| crystal | space group | functional | remark | enthalpy of mixing ΔH_mix from the Cmcm end members MgCuVO4 and MgLiVO4 [meV/atom] |
|---|---|---|---|---|
| Mg2LiCuV2O8 | Amm2 | LDA | doubtful: it includes the strain energy of another functional's geometry | 0.447 |